{"formula": "initially clean anatase TiO2(001) after adsorption of 0.8 HF/nm²", "case": "1.28 nm^2 surface supercell", "xc": "r2SCAN+rVV10", "remark": "a rebuilt layer, which a real surface needn't reach; from a provisional projection; the starting surface has a lower form", "arithmetic mean of the H-O ICOHP over added H atoms bonded to 1 O [eV]": -9.41, "ICOBI_avg (H–O) for added H with 1 H–O bonds": 0.79}
{"formula": "HBr-modified α-Al2O3(1-102) (4.1 molecules/nm² adsorbed on the bare surface)", "case": "1.22 nm^2 surface supercell", "xc": "r2SCAN+rVV10", "remark": "from a provisional projection", "arithmetic mean of the H-O ICOHP over added H atoms bonded to 1 O [eV]": -8.42, "ICOBI_avg (H–O) for added H with 1 H–O bonds": 0.68}